Simulation summary

## a 3-atom Zn cluster on TiN(111), with a full layer of NH in the places of the next N, lowest flat-lying form
r2SCAN+rVV10 results
remark: an idealized termination
minimum intra-cluster Zn-Zn bond length: 2.68 Å
minimum distance to surface H atoms: 2.57 Å
cluster charge by Bader (QTAIM) partitioning: 0.05 e
net spin magnetization of the cluster by Hirshfeld partitioning: 0.0 μB
cluster adhesion energy referenced to the unrelaxed gas-phase cluster in its supported shape (positive means bound): 0.74 eV